Computed values

Crystal & Symmetry & System & Functional & Remark & Result \\
\hline
Ga$_2$Ag$_3$Sr (110) surface & C2/m, No. 12 & 4.1 Å thick layer & hybrid DFT (HSE06) & - & calculated E$_g$ 0.0 eV \\
Ni$_7$V & P$\bar{6}$m2, No. 187 & neutral $\mathrm{Va_{Ni}}$ defect (site 2 of 3), 24-atom host supercell, Ni-rich regime & MACE-MPA-0 (machine-learned potential) & - & formation energy E$_f$ 1.6 eV \\
AuLaSrGe (110) surface & F$\bar{4}$3m, No. 216 & 5.3 Å thick layer & DFT (PBEsol) & - & calculated smallest direct gap 0.562 eV \\
Mg3Zr4 & I4/mmm & (101) surface, 9.1 Å film & HSEsol & - & D(E) averaged from about 0.2 eV below to about 0.2 eV above E$_F$ 0.769 states/eV per atom \\
Zn$_2$CdMg$_2$Se$_5$ (11$\bar{2}$0) surface & R3m, No. 160 & 6.2 Å thick layer & hybrid DFT (HSE06) & - & surface formation energy 0.4 J/m² \\
NbTaMgBa$_3$O$_9$ & P3m1, No. 156 & neutral $\mathrm{Vac_{Ba}}$ defect (site 1 of 3), 30-atom supercell, elemental reference states & PET-OMat-S (machine-learned potential) & - & formation energy E$_f$ 8.3 eV \\
Sr$_6$Sb$_3$O$_2$ & - & (101)-oriented slab, about 15 Å thick, orientation given in the ordered crystal's axes, with sulfur in place of the outermost oxygen & HSEsol & - & calculated E$_g$ 0.0 eV \\
Tl4ZrTe4 & C2/m & - & MACE-MPA-0 (machine-learned potential) & doubtful: it relaxed to a cell whose proportions differ from the given one's by over 8% & volume per atom 36 Å3/atom \\
Mn2As2O7 & C2/m & - & BLYP+U & not the ground state & net magnetic moment μ 0.9 μB/atom \\
Al$_4$GaPt & Fddd, No. 70 & neutral $\mathrm{Pt_{i}}$ defect, cell size N$_{atoms}$ = 24 & DFT (r2SCAN) & - & maximum host-atom displacement Δr$_{max}$ 0.207 Å \\
SrZn2Ge2 & P4/nmm & (100) surface, 4.3 Å film & hybrid DFT (HSE06) & doubtful: it includes the strain energy of another functional's geometry & surface formation energy 0.8 J/m² \\
V$_{10}$Ge$_7$ & P$\bar{3}$1m, No. 162 & $\mathrm{Al_{Ge}}$ defect (6-fold site), dopant: Al, 7.14% & DFT (r2SCAN) & - & lattice constant a 7.349 Å; lattice constant c 5.023 Å; average distance from the dopant site to its 6 nearest neighbors 2.414 Å; relative variation of the volume per atom -0.051 % \\
HfTlS$_2$F (010) surface & P2$_1$/m, No. 11 & 5.5 Å thick layer & HSE12 & - & ionization potential (IP) 6.1 eV \\
ordered Mg$_{0.5}$Zn$_{0.5}$Pd (110) surface & P4/mmm, No. 123 & 6.2 Å thick layer & DFT (r2SCAN) & - & mean nearest-neighbor separation 2.621 Å; height difference between the highest and lowest nuclei in the film 4.467 Å; shortest interatomic contact 2.525 Å \\
TiWAl6 & C2/m & neutral Ti-on-Al antisite (next to 8 Al, 1 Ti and 3 W), 24-atom cell & DFT (r2SCAN) & - & average outward breathing displacement of the defect's nearest neighbours -0.006 Å; maximum host-atom displacement Δr$_{max}$ 0.043 Å \\
AlFeCrW & F$\bar{4}$3m, No. 216 & $\mathrm{Ga_{Al}}$ defect, 1/8 substitution & PET-OMat-S (machine-learned potential) & - & substitutional energy 0.5 eV \\
ZrBi$_2$SrO$_6$ & R3, No. 146 & $\mathrm{Ge_{Bi}}$ defect (site 2 of 2), 1/8 substitution & DFT (r2SCAN) & - & substitutional energy 0.4 eV \\
Al$_4$CuNi$_2$ (11$\bar{2}$0) surface & R$\bar{3}$m, No. 166 & 6.1 Å thick layer & DFT (PBEsol) & - & surface formation energy 1.6 J/m² \\
Al$_6$Ni$_3$Co$_2$Ru & I4mm, No. 107 & neutral $\mathrm{Vac_{Al}}$ defect (site 3 of 3), cell size N$_{atoms}$ = 24 & DFT (r2SCAN) & - & D(E) averaged from about 0.4 eV below to about 0.4 eV above E$_F$ 0.375 states/eV per atom; near-E$_F$ spin polarization 14.58 %; net μ$_{spin}$ per cell 3.557 Bohr magnetons; largest atomic spin magnetic moment 1.023 Bohr magnetons \\
PtSrBaO$_3$ & C2/m, No. 12 & - & MACE-MPA-0 (machine-learned potential) & - & formation energy per atom -2.1 eV/atom \\
Ni$_3$Pd$_4$Co$_7$ & P3m1, No. 156 & $\mathrm{Zn_{Co}}$ defect (site 1 of 7), dopant: Zn, 14.3% & SOGGA11 & - & D(E) averaged from about 0.4 eV below to about 0.4 eV above E$_F$ 1.276 states/eV per atom; near-E$_F$ spin polarization -55.57 %; net μ$_{spin}$ per cell 13.01 Bohr magnetons; largest atomic spin magnetic moment 1.796 Bohr magnetons \\
Hf$_2$NbWC$_3$ & #2 & - & DFT (PBEsol) & - & volume per atom 13 Å3/atom \\
Cu$_{10}$Ni$_3$Co & C2, No. 5 & - & hybrid DFT (HSE06) & doubtful: it includes the strain energy of another functional's geometry & formation energy per atom 0.1 eV/atom \\
Al$_2$Co$_3$Ti (110) surface & P4/mmm, No. 123 & 4.1 Å thick layer & DFT (r2SCAN) & - & calculated E$_g$ 0.0 eV \\
NbVW2Si2C6 & Cm & - & PET-OMAD-S (machine-learned potential) & - & Voigt–Reuss–Hill shear modulus 55.69 GPa; Young's modulus (Voigt–Reuss–Hill average) 153.9 GPa; maximum zone-centre vibrational frequency of the computational cell 792.1 cm-1; polycrystalline Poisson's ratio ν (Hill average) 0.382; longitudinal sound speed in the polycrystalline material 6.238 km/s; transverse sound velocity v$_t$ of the polycrystalline aggregate 2.727 km/s \\
Zn$_2$Au$_2$YMg & P$\bar{3}$m1, No. 164 & - & HSEsol & - & D(E) averaged from about 0.2 eV below to about 0.2 eV above E$_F$ 0.381 states/eV per atom \\
HgSb$_2$ (110) surface & I4$_1$/amd, No. 141 & 8.2 Å thick layer & DFT (PBEsol) & - & electron affinity (EA) 3.8 eV \\
Ta2NbSiC4 & P3m1 & (11-20) surface, 4.9 Å film & DFT (r2SCAN) & - & D(E) averaged from about 0.2 eV below to about 0.2 eV above E$_F$ 0.204 states/eV per atom \\
ZnTaTiC & - & (11$\bar{2}$0)-oriented slab, about 9 Å thick, orientation given in the ordered crystal's axes, with zirconium in place of the outermost titanium & HSE12s+SOC & - & E$_{vac}$ − E$_F$ 2.9 eV \\
NiHf$_5$Sb$_3$ & P6$_3$/mcm, No. 193 & - & DFT (PBEsol) & - & D(E) averaged from about 0.4 eV below to about 0.4 eV above E$_F$ 0.622 states/eV per atom \\
GeS$_2$ & P4$_2$/nmc, No. 137 & $\mathrm{W_{Ge}}$ defect, 1/8 substitution & DFT (r2SCAN) & - & calculated energy gap between occupied and unoccupied states 0.000 eV \\
La4Sb3O4 & C2 & neutral La vacancy (site 3 of 3), 33-atom cell & hybrid DFT (HSE06) & - & D(E) averaged from about 0.4 eV below to about 0.4 eV above E$_F$ 0.177 states/eV per atom \\